Calculated properties

Compound  Case  Method  Remark  r(Se-N) [Å]  r(Se-O) [Å]  N-Se-O bond angle [°]
gaseous Se(NEt2)(OH)⁺  doublet, cation of: (diethylamido)(hydroxo)selenium  ωB97X-D3(BJ)  the ion is at best metastable  1.781  1.743  99